According to DFT-r2SCAN, a (100)-oriented LaRh2P2 surface in P4/nmm (slab thickness = 10.4 Å) has a density of states within about 0.2 eV of the Fermi level of 0.371 states/eV per atom.